harmonic transition-state theory on r2SCAN+rVV10//rev-vdW-DF2 gives the step HCOOH* → HCO* + OH* on the (110) surface of molybdenum precovered with 2.3 (EtCp) per nm² (1.75 nm² cell) (remark: the same calculation in rev-vdW-DF2 missed its lab check on clean surfaces' barriers; any barrier to entering the layer is left out) a log10 of the reactive sticking coefficient at 300 °C, neglecting site blocking by the layer of 0.0.

harmonic transition-state theory on RPBE//rev-vdW-DF2 predicts that the reaction Rh(CH2CHCH2)(CO)2* → Rh(CO)2* + CH2CHCH2* on Si-terminated MnP-type RhSi(011) (axes b < a < c) precovered with 3.8 CH2CHCH2 per nm² (1.58 nm² cell) (remark: the layer has a lower arrangement that the search missed; the saddle has no imaginary mode on a rigid slab; the surface itself rearranges; any barrier to entering the layer is left out; may be too fast, as any rise to the separated fragments isn't counted) has a log10 of the reactive sticking coefficient at 300 °C, neglecting site blocking by the layer of -18.8.

harmonic transition-state theory on r2SCAN+rVV10//rev-vdW-DF2 gives HI(ads) → H(ads) + I(ads) on Ru(0001) at 11.8 nm⁻² O precoverage (1.02 nm² cell) (remark: the same calculation in rev-vdW-DF2 missed its lab check on clean surfaces' barriers; any barrier to entering the layer is left out; the saddle is mainly another motion than the bond's breaking) a log10 of the reactive sticking coefficient at 300 °C, neglecting site blocking by the layer of 0.0.

harmonic transition-state theory on RPBE//rev-vdW-DF2 predicts that the reaction Mo(C6H6)2* → Mo(cyclo[CCHCHCHCHCH])(C6H6)* + H* on Si-terminated tetragonal MoSi2(112) precovered with 3.6 N(CH3)2 per nm² (1.65 nm² cell) (remark: the surface itself rearranges; may be too fast, as any rise to the separated fragments isn't counted) has a log10 of the reactive sticking coefficient at 300 °C, neglecting site blocking by the layer of -35.2.

harmonic transition-state theory on r2SCAN+rVV10//rev-vdW-DF2 gives the reaction SiH3N(CH3)2* → SiH2N(CH3)2* + H* on Si-terminated C54-TiSi2(111) precovered with 13.2 F per nm² (1.36 nm² cell) (remark: the same calculation in rev-vdW-DF2 missed its lab check on clean surfaces' barriers; the layer has a lower arrangement that the search missed; the barrier may be too high, as the path starts above the reactants' lowest state; the surface itself rearranges; counts from the reactant's rearranged layer; the top may be too high, as its layer is in a higher form than the reactant's; the search may have missed a lower arrangement of the layer; may include a further rebuilding of the surface; the layer is metastable; any barrier to entering the layer is left out; may be too fast, as any rise to the separated fragments isn't counted) a log10 of the reactive sticking coefficient at 300 °C, neglecting site blocking by the layer of -0.7.

harmonic transition-state theory on optB88-vdW//rev-vdW-DF2 gives the decomposition of NH3* to NH2* + H* over Ir(211) in the presence of coadsorbed cyclopentadienyl (Cp) at 1.6 nm⁻² (1.82 nm² cell) (remark: the same calculation in rev-vdW-DF2 missed its lab check on clean surfaces' barriers; any barrier to entering the layer is left out) a log10 of the reactive sticking coefficient at 300 °C, neglecting site blocking by the layer of -0.3.

harmonic transition-state theory on rev-vdW-DF2 predicts that Ni(CO)4* → Ni(CO)3* + CO* on Cl-precovered (5.2 nm⁻²) Ni/Si-terminated NiSi(111) (1.16 nm² cell) (remark: this method missed its lab check on clean surfaces' barriers; the barrier may be far too high, as the path may not begin at the reactant's lowest pose; the layer rearranges into a higher form than its reference, and a lower one may exist; the search may have missed a lower arrangement of the layer; the barrier may be far too high, as the top wasn't joined to the reactant; no saddle, as the path falls straight to the products; may be too fast, as any rise to the separated fragments isn't counted) has a log10 of the reactive sticking coefficient at 300 °C, neglecting site blocking by the layer of -10.0.

harmonic transition-state theory on r2SCAN+rVV10//rev-vdW-DF2 predicts that (CH3)3CNH2(a) → CH3C(CH2)(CH3)NH2(a) + H(a) on Rh(111) precovered with 1.3 hexafluoroacetylacetonato ligands/nm² (1.57 nm² cell, hfac: hexafluoroacetylacetonate) (remark: the same calculation in rev-vdW-DF2 missed its lab check on clean surfaces' barriers; any barrier to entering the layer is left out; the slab's lower magnetic state isn't used; may be too fast, as any rise to the separated fragments isn't counted) has a log10 of the reactive sticking coefficient at 300 °C, neglecting site blocking by the layer of 0.0.

harmonic transition-state theory on optB88-vdW//rev-vdW-DF2 gives the reaction AlH(CH3)2* → Al(CH3)2* + H* on Al-terminated Al3Ta(110) precovered with 8.6 CH3 per nm² (1.4 nm² cell) (remark: the same calculation in rev-vdW-DF2 missed its lab check on clean surfaces' barriers; the layer has a lower arrangement that the search missed; the layer rearranges into a higher form than its reference, and a lower one may exist) a log10 of the reactive sticking coefficient at 300 °C, neglecting site blocking by the layer of -16.0.

harmonic transition-state theory on r2SCAN+rVV10//rev-vdW-DF2 gives Al(CH3)2Cl(a) → Al(CH3)Cl(a) + CH3(a) on Al-terminated Al3Ti(110) with 3.6 adsorbed N(CH3)2 per nm² (1.4 nm² cell) (remark: the same calculation in rev-vdW-DF2 missed its lab check on clean surfaces' barriers; the layer rearranges into a higher form than its reference, and a lower one may exist; no saddle, as the path falls straight to the products; may be too fast, as any rise to the separated fragments isn't counted) a log10 of the reactive sticking coefficient at 300 °C, neglecting site blocking by the layer of -2.5.

harmonic transition-state theory on r2SCAN+rVV10//rev-vdW-DF2 gives TaCl5* dissociation into TaCl4* and Cl* on Si-terminated TaSi2(10-12) with 17.7 preadsorbed Ta atoms per nm² (1.53 nm² cell) (remark: the same calculation in rev-vdW-DF2 missed its lab check on clean surfaces' barriers; the layer has a lower arrangement that the search missed; the surface itself rearranges; may be too fast, as any rise to the separated fragments isn't counted) a log₁₀ of the surface reaction probability per collision from the gas phase at 300 °C of 0.0.

harmonic transition-state theory on rev-vdW-DF2 predicts that NbCl5* dissociation into NbCl4* and Cl* on Si-terminated NbSi2(10-12) with 5.2 preadsorbed I atoms per nm² (1.53 nm² cell) (remark: this method missed its lab check on clean surfaces' barriers; any barrier to entering the layer is left out; only an estimate, as no saddle converged; may be too fast, as any rise to the separated fragments isn't counted) has a log10 of the reactive sticking coefficient at 300 °C, neglecting site blocking by the layer of -0.6.